crystal & space group & method & DOS within ~0.4 eV of E$_{F}$ [states/eV per atom] \\
\hline
Ta$_{2}$CoAl$_{3}$ & P6$_{3}$/mmc, no. 194 & optB88-vdW & 0.697 \\